bilayer of GaSe-type GaInSe2 (Se-Ga-In-Se from the bottom) in AbbA CbbC stacking, sites lettered from the bottom, anions in capitals; rev-vdW-DF2 (remark: not checked against measurements; sensitive to the choice of valence shells); relative energy with respect to AbbA BaaB stacking -5.30 meV per unit cell; perpendicular distance between facing atomic planes of neighbouring layers 3.064 Å
bilayer of GaSe-type GaInTe2 (Te-Ga-In-Te from the bottom) in AbbA AccA stacking, sites lettered from the bottom, anions in capitals; optB86b-vdW (remark: not checked against measurements; sensitive to the choice of valence shells); relative energy with respect to AbbA BaaB stacking 96.47 meV per unit cell; perpendicular distance between facing atomic planes of neighbouring layers 4.156 Å